First-principles data

1. CoSi2 in Fm-3m, cubic, C1 (fluorite) structure, hydrostatic pressure held at 4 GPa, pulled along [100] with the remaining stresses relaxed to that hydrostatic state, stress and strain zeroed after pressurization: r2SCAN (remark: run without spin, though a magnetic state lies lower at the highest stress) strain perpendicular to both the pulling direction and [010] at 1% axial extension -0.4 %, strain perpendicular to both the pulling direction and [010] at 2.5% axial extension -0.9 %, strain perpendicular to both the pulling direction and [010] at 5% axial extension -1.8 %, strain perpendicular to both the pulling direction and [010] at 7.5% axial extension -2.7 %, strain perpendicular to both the pulling direction and [010] at 10% axial extension -3.5 %, strain perpendicular to both the pulling direction and [010] at 12.5% axial extension -4.2 %
2. amorphous InGaZnO4, O atom (neighbours Ga at 1.88 Å (which has 4 O), Zn at 2.04 Å (4 O), Zn at 2.04 Å (5 O), In at 2.14 Å (5 O)), defect-free, quenched sample 6: LAK ΔSCF on r²SCAN geometries (remark: not checked against measurements; a learned potential made the glass) core-electron binding energy shift ΔCEBE of O 1s from the O mean in the defect-free film 0.69 eV
3. sinoite (Si2N2O), interstitial hydrogen, charge 0, spin 1/2, about Cs symmetry, nucleus: O with 2 Si at 1.62 Å, 2.44 Å from the atom with the most spin: HSE06 (remark: this charge is never the stable one) site-projected net spin of p character (PAW sphere) 0.015 electrons
4. the intermediate in the aqueous cleavage of the Si-H bond of SiH(SiH3)2-H (a cluster model of silicon) by F⁻ with NH4⁺, 3 further explicit waters, etchant at 1 mol/L, its parts already together, associative path; at this point: adduct: B3LYP-D4/C-PCM silicon–hydrogen separation along the bond to the leaving group 1.565 Å, new Si–F bond length 1.958 Å, ∠(new bond, bond to LG) 179 °
5. H at an interstitial site in amorphous In-Ga-Zn oxide (In:Ga:Zn = 2:1:1 at. ratio), q = -1, H attached to an O that binds Zn at 1.92 Å, In at 2.28 Å and In at 2.33 Å, with the second-nearest O 1.77 Å from H: r2SCAN (remark: a learned potential made the glass; this method's wavenumbers just missed their lab check) harmonic O–H bond-stretching wavenumber 3227 1/cm, O–H bond distance 0.991 Å, net Bader charge of H 0.62 e
6. the gas-phase ion-pair formation e⁻ + HfCl2(OMe)2 → HfCl(OMe)2⁺ + Cl⁻ + e⁻: ωB97M-V//ωB97X-D3(BJ) (remark: not checked against measurements) thermochemical threshold E_th(0 K) 8.27 eV
7. Si(110), with one F on each top Si atom, etch step (*Si)(*SiF)2SiF + H2O(g) → (*Si)(*SiF)SiF(OH) + *SiHF (H2O breaking the Si-Si chain bond), 1.25 nm² cell: r²SCAN+rVV10 (remark: not checked against measurements) pre-reaction adsorption energy (negative = favorable) -0.43 eV, reaction energy ΔE_r (product relative to isolated reactants) -0.24 eV
8. Ta(HCl)N_ad on N-term. ε-TaN(10-11): rev-vdW-DF2 (remark: this method missed its lab check; some starts fell apart, so it may be short-lived) ΔE_f [Ta(s), HCl(g), NH3(g), H2(g) reference] -0.94 eV
9. van der Waals stack of 4 MoS2 monolayers arranged as AbA/BcB/AbA/BcB, stacking sequence read from the bottom up, capital letters denote anions: r²SCAN+rVV10 lattice constant set equal to that of the freestanding monolayer 3.171 Å, electrostatic potential difference (vacuum above minus vacuum below) -54.4 mV, vertical 2D polarization (up is positive) -0.482 pC/m
10. 4H-SiC, fluorine–fluorine defect pair (F_{i}–F_{i}), 4H polytype, charge 0, atom: Si with 2 F at 1.67 to 1.86 Å and 3 C at 1.86 to 1.91 Å, 1.7 Å from the defect: HSE06 ΔSCF on r²SCAN geometries (remark: such values missed their lab check; the frozen core may make Si's shifts 10 to 20% too large) ΔE_B(Si 2p) relative to the same site in the perfect lattice 1.17 eV, Si 2p XPS chemical shift vs. the mean of all silicon sites in the defect-free crystal 1.19 eV
11. gas-phase reaction BMe2(NEtMe) → BMe2 + NEtMe: PBE0-D3(BJ) B-L bond length in the reactant (L = leaving ligand, bound through N) 1.405 Å, sum of Wiberg-Mayer bond orders to the leaving ligand 1.34, inverse compliance constant of the breaking bond 613 N/m, q_Bader(LG), reactant (LG = leaving group) -0.71 e, ΔE_elec for dissociation into unrelaxed fragments 536 kJ/mol
12. Li2AuIn in F-43m, cubic: RPBE + Boltzmann transport with electron-phonon scattering (remark: the same calculation in r2SCAN missed its lab check; the phonons aren't converged) phonon-limited electrical resistivity at 295 K 12.3 μΩ-cm, carrier mean free path of the electrons at 295 K, as the ρλ product over the electron-phonon resistivity 8.44 nm